gaseous SiMe3(NH2)⁺, doublet, cation of: aminotrimethylsilane by ωB97X-D3(BJ) → largest C-Si-N angle 106 degrees